First-principles data

Compound	Symmetry	System	Method	Remark	Result
α-uranium trioxide (10-10)	P-3m1, #164	d_slab = 13.0 Å	rVV10+U	-	CBM depth below vacuum 5.80 eV
Hf3S2SeTe3	-	neutral Se vacancy in a sheet, 36-atom cell	HSE12	doubtful: the k-mesh, or the interpolation on it, may be too coarse	computed largest spacing between adjacent energy levels near the Fermi level 0.655 eV; net spin magnetic moment per cell 2 μ_B; largest local spin magnetic moment μ_spin 0.128 μ_B
GdCuOSe	P4/nmm	(100) surface, 3.9 Å film	r2SCAN	-	largest local spin magnetic moment μ_spin 6.755 μ_B
Po2Bi2S	R-3m, #166	-	PET-MAD-S 1.6+D3(BJ) (machine-learned potential)	-	isotropic shear modulus μ (Hill approximation) 18.23 GPa; VRH Young's modulus 46.77 GPa; elastic constant C11 69.96 GPa; elastic constant C12 23.89 GPa; elastic constant C13 27.92 GPa; elastic constant C33 37.81 GPa
MgCu2SiSe4	Pmn21, #31	substitutional iron on the magnesium site (Fe_Mg), sublattice concentration 1/8	M08-SO	doubtful: the step to a band edge, which was taken from another method's bands, may not hold here	computed largest spacing between adjacent energy levels near the Fermi level 4.245 eV; computed HOMO-LUMO gap 4.245 eV
Hf-Ni-Al compound HfNiAl5	P4/mmm, #123	substitutional titanium on the hafnium site (Ti_Hf), sublattice concentration 1/4	HISS	-	D(E) averaged from about 0.4 eV below to about 0.4 eV above EF 0.293 states/eV per atom
Ga3AlBAs5 (0 1 0)	Cm, #8	d_slab = 7.7 Å	HSE06	-	surface energy γ 0.65 J m⁻²
MnTi2O4 (manganese titanium oxide)	I41/amd, #141	neutral manganese vacancy (V_Mn), simulation box of 28 atoms	PBEsol	-	D(E) averaged from about 0.4 eV below to about 0.4 eV above EF 0.494 states/eV per atom; spin polarization near the Fermi level -22.34 %; net spin magnetic moment per cell 12.65 μ_B; largest local spin magnetic moment μ_spin 3.901 μ_B
Y5Si3	P63/mcm	-	HSE06	-	D(E) averaged from about 0.4 eV below to about 0.4 eV above EF 0.442 states/eV per atom
Na2Ge3P3	P-1, #2	substitutional tin on the phosphorus site (Sn_P) (site 3 of 3), sublattice concentration 1/18	optB88-vdW	-	computed largest spacing between adjacent energy levels near the Fermi level 0.815 eV; computed HOMO-LUMO gap 0.000 eV
Ca2AlGeAs (0 1 0)	P21/m, #11	d_slab = 4.2 Å	r2SCAN	-	CBM depth below vacuum 2.91 eV
Ba2Sr2TiCoO8	Amm2	-	PBEsol	-	average volume per atom 13.6 Å³ per atom